Calculations on orthorhombic PdNiSi2 (Pmn2_1) (-1% biaxial strain in the (100) plane) with DFT (PBE) yield a mean atomic volume of 14 Å³/atom.
With PET-OMAD-S (machine-learned potential), we obtain for Cs2TlGaF6 (Fm-3m) a mean atomic volume of 19 Å³/atom.